At the PBE+D3(BJ) level, MoNbS3Se [P-6m2] shows a formation energy of -0.98 eV/atom.
According to HSE06@PBE, MoSeTe [P-3m1] (-2.4% biaxial strain in the (0001) plane) has a calculated band gap of 0.86 eV.
At the DFT-PBEsol level, BaSr2Hf3O9 [P-3m1, No. 164] shows a lattice constant a of 5.818 Å, a lattice constant c of 7.121 Å, a density of 7.892 g/cm³ and a mean distance to the nearest neighbour of 2.218 Å.
According to rSCAN, Ba2LaTi3O8 [P4/mmm, No. 123] (remark: doubtful: it includes the strain energy of another functional's geometry) has a formation energy of -3.34 eV/atom.
According to PBE+D3(BJ), wurtzite InN [P63mc] (+0.75% biaxial strain in the (0001) plane) has a lowest optical phonon at the zone centre (negative if imaginary) of 81.78 cm⁻¹.
At the DFT-PBE level, Cu3CoN [R3m] shows a density of 7.529 g/cm³, a mean distance to the nearest neighbour of 1.795 Å, a lattice constant a of 5.407 Å, a lattice constant c of 6.889 Å and a mean distance from the Cu site to its first shell of neighbours of 1.862 Å.
At the r²SCAN+D3(BJ) level, InGaTe2 [P4/mmm] shows a volume of 27.4 Å³/atom.
According to DFT-PBEsol, a sheet of SnBiSbTe4 has an ionization energy of 4.98 eV.
According to DFT-r2SCAN, CaC2 [P-1, No. 2] (initial space group P-1, form 1) (remark: doubtful: it includes the strain energy of another functional's geometry) has a formation energy of -0.20 eV/atom. Experiment gives CaC2 (I4/mmm) a formation enthalpy of -59.83 kJ/mol.
At the DFT-PBEsol level, ordered Mg0.5Zn0.5Se [P3m1, No. 156] (biaxially strained by +0.8% in the (0001) plane) shows a volume of 24.5 Å³/atom.
According to DFT-PBE, Ti4AlN3 [P63/mmc, No. 194] has a formation energy of -1.47 eV/atom.
At the DFT-r2SCAN level, PbHgSeTe [R3m, No. 160] (0.5 GPa) shows a density of states within about 0.2 eV of the Fermi level of 0.204 states/eV per atom and a mean Fermi velocity of 4.565 10⁵ m/s.
According to DFT-PBE, CaTaO3 [I4/mcm, No. 140] (keeping the CaRuO3 lattice) has a density of states within about 0.2 eV of the Fermi level of 0.286 states/eV per atom.
At the DFT-PBEsol level, WO3 [Pm-3m] shows a calculated smallest direct gap of 1.577 eV. Measurements on WO3 (P21/c) find a smallest direct gap of 3.5 eV (direct optical gap, photoelectrochemical).
According to DFT-PBEsol, a nanosheet of PbNb2S6 has a work function of 5.92 eV.
According to DFT-r2SCAN, LiLaHfTiO6 [F-43m, No. 216] has a volume of 12.5 Å³/atom.